Simulation summary

With PET-OMAD-S (machine-learned potential), we obtain for a Sn_W (q = 0) center in W₂Sn₂S₇Se (space group No. 8) (36-atom cell, chemical potentials of the pure elements) a defect formation energy of 0.61 eV.
With r²SCAN+rVV10, we obtain for an Ir_Te (q = 0) center in IrAsTe (space group No. 198) (48 atoms per supercell) a theoretical widest gap near the Fermi level of 0.857 eV and a theoretical gap between filled and empty levels of 0.000 eV.
With PET-OMat-S (machine-learned potential), we obtain for a Ge_Sb center (site 2 of 3) in Ga₅Al₂P₄Sb₃ (space group No. 8) (1-in-9 replacement) a substitution energy of 0.18 eV.
With DFT-HSE06, we obtain for a Va_S (q = 0) center (next to 2 Mo and 1 W) in a sheet of WMoS₂Te₂ (36 atoms per supercell) a height between the outermost atoms of 3.399 Å, a mean outward shift of the defect site's first shell of neighbours of -0.005 Å and a largest shift of a host atom of 0.073 Å.